First-principles data

formula, symmetry, case, theory, remark, result
LaRh2P2, No. 67, "yttrium incorporated on the lanthanum sublattice (Y_{La}), 1 in 6", r2SCAN+SOC, -, average DOS within approximately ±0.4 eV of the Fermi level 0.488 states/eV per atom
RuPt12Pd3, No. 123, "neutral carbon interstitial (C_{i}), 32-atom cell", HSE06 hybrid DFT, -, average DOS within approximately ±0.4 eV of the Fermi level 1.061 states/eV per atom
Ta3AlB8, No. 191, "neutral aluminum vacancy (V_{Al}), 48-atom cell", r2SCAN+D3(BJ)-ATM, -, average DOS within approximately ±0.4 eV of the Fermi level 0.218 states/eV per atom
Au5InGe, No. 123, -, HSE06 hybrid DFT, -, average DOS within approximately ±0.4 eV of the Fermi level 0.262 states/eV per atom
Y3IrAl3SnGe, No. 143, "neutral yttrium vacancy (V_{Y}), 27-atom cell", r2SCAN meta-GGA, -, average DOS within approximately ±0.4 eV of the Fermi level 0.231 states/eV per atom
NbSn4S6Se4, No. 156, "chlorine incorporated on the sulfur sublattice (Cl_{S}) (site 2 of 6), 1 in 24", HSE06+D3(BJ), -, average DOS within approximately ±0.4 eV of the Fermi level 0.188 states/eV per atom
IrPdPtAgO6, No. 146, -, MS1, -, average DOS within approximately ±0.4 eV of the Fermi level 0.565 states/eV per atom; ΔE_mix vs. R3 IrPt2AgO6 and R3 IrPd2AgO6 13.14 meV per atom
Ni3PtTiSi3, No. 35, -, HSE06 hybrid DFT, -, average DOS within approximately ±0.4 eV of the Fermi level 0.298 states/eV per atom
Pd3Au4Bi, No. 139, -, SOGGA, -, average DOS within approximately ±0.4 eV of the Fermi level 0.521 states/eV per atom
Ti2Ag, No. 139, "ruthenium incorporated on the silver sublattice (Ru_{Ag}), 1 in 9", HISS, -, average DOS within approximately ±0.4 eV of the Fermi level 0.359 states/eV per atom
VPd5Au2, No. 139, "neutral hydrogen interstitial (H_{i}), 32-atom cell", HSE06 hybrid DFT, "doubtful: the cells may be in different spin or electronic states, so their differences needn't come from the stated change", average DOS within approximately ±0.4 eV of the Fermi level 0.315 states/eV per atom
PtPd5, No. 187, "iron incorporated on the palladium sublattice (Fe_{Pd}) (site 2 of 3), 1 in 45", r2SCAN+rVV10, -, average DOS within approximately ±0.4 eV of the Fermi level 1.429 states/eV per atom; spin polarisation in the vicinity of the Fermi level -31.26 %; M_tot per cell 23.25 μB; maximum spin magnetic moment on a single atom 3.648 μB
Ti3NbAl2N2, No. 156, "bismuth incorporated on the titanium sublattice (Bi_{Ti}) (site 1 of 3), 1 in 12", N12, -, average DOS within approximately ±0.4 eV of the Fermi level 0.465 states/eV per atom
Ti8Al2CN5, No. 164, "oxygen incorporated on the nitrogen sublattice (O_{N}) (site 3 of 3), 5% O", r2SCAN meta-GGA, -, average DOS within approximately ±0.4 eV of the Fermi level 0.334 states/eV per atom
TaWGeSi3, No. 99, "neutral antisite silicon on the germanium sublattice (Si_{Ge}), 24-atom cell", optB88-vdW, -, average DOS within approximately ±0.4 eV of the Fermi level 0.241 states/eV per atom
NbTi3O8, No. 25, "neutral antisite niobium on the titanium sublattice (Nb_{Ti}) (site 3 of 3), 24-atom cell", r2SCAN meta-GGA, -, average DOS within approximately ±0.4 eV of the Fermi level 0.511 states/eV per atom
Ba2Ir2BGe2, C2/m, "neutral B vacancy, 28-atom cell", rev-vdW-DF2, -, average DOS within approximately ±0.4 eV of the Fermi level 0.372 states/eV per atom
TaNbN2, No. 150, "carbon incorporated on the nitrogen sublattice (C_{N}) (next to 2 Nb and 3 Ta), 1 in 18", r2SCAN meta-GGA, -, average DOS within approximately ±0.4 eV of the Fermi level 0.093 states/eV per atom
TaNb4, No. 87, "scandium incorporated on the tantalum sublattice (Sc_{Ta}), 1 in 5", DFT (PBEsol), -, average DOS within approximately ±0.4 eV of the Fermi level 1.378 states/eV per atom
La9Co2Sn3, P-3m1, "neutral Co vacancy, 28-atom cell", DFT-LDA, -, average DOS within approximately ±0.4 eV of the Fermi level 0.926 states/eV per atom
ScAg5, No. 123, -, DFT (PBEsol), -, average DOS within approximately ±0.4 eV of the Fermi level 0.442 states/eV per atom
Ba4PtPdBr2, P2/m, "neutral Ba vacancy (next to 3 Br, 1 Pd and 2 Pt), 32-atom cell", HSE06 hybrid DFT, -, average DOS within approximately ±0.4 eV of the Fermi level 0.456 states/eV per atom
corundum-type vanadium sesquioxide, No. 167, "indium incorporated on the vanadium sublattice (In_{V}), 1 in 16", r2SCAN+rVV10, -, average DOS within approximately ±0.4 eV of the Fermi level 0.438 states/eV per atom; spin polarisation in the vicinity of the Fermi level 99.22 %; M_tot per cell 30 μB; maximum spin magnetic moment on a single atom 1.700 μB
TiTaSi4, No. 22, "neutral antisite titanium on the silicon sublattice (Ti_{Si}) (10-fold site), 36-atom cell", r2SCAN meta-GGA, -, average DOS within approximately ±0.4 eV of the Fermi level 0.302 states/eV per atom